(110) intermetallic TaNbWRu surface (space group No. 216), 9.0 Å slab
functional: r2SCAN+SOC
DOS within ~0.2 eV of E_F: 0.725 states/eV per atom